C11b WSi2 with Al substituted on Si sites at the (114)[1-10] symmetric tilt grain boundary, replacing silicon 3.0 Å from the grain-boundary plane, one solute atom for every 0.82 nm² by DFT-r2SCAN (remark: not checked against measurements) → solute binding energy relative to a substitutional site in bulk WSi2, negative if bound 0.08 eV